Computed values

Q: What does rev-vdW-DF2 give for a layer of atomic H on the N-terminated ε-TaN(10-11) surface (9.5 H atoms/nm²) (remark: this method missed its lab check on pure metals)?
A: The mean adsorption energy per H atom (H taken from gaseous ½ H2, negative if exothermic) is -0.70 eV.

Q: What does BEEF-vdW on rescaled rev-vdW-DF2 geometries give for a layer of atomic H on the Si-terminated ZrSi2(021) surface (axes c < a < b, 9.8 H atoms/nm²) (remark: the same calculation in rev-vdW-DF2 missed its lab check on pure metals)?
A: The mean adsorption energy per H atom (H taken from gaseous ½ H2, negative if exothermic) is -0.08 eV.